Calculated properties

We ran PBEsol on ordered ZnS0.5Se0.5 (Cm) and found that its formation energy is -0.7 eV/atom. When YGaAl2O6 (R32) (R3 atomic arrangement with 75% mixed pairs) is calculated with MACE-MPA-0 (machine-learned potential), the formation energy is -2.9 eV/atom. We ran r²SCAN on PtCoGeSi (Pmn21) (remark: doubtful: it includes the strain energy of another functional's geometry) and found that its formation energy is -0.4 eV/atom. We ran LDA on Ge2BiSb3S8 (R3m) and found that its formation energy is -0.5 eV/atom.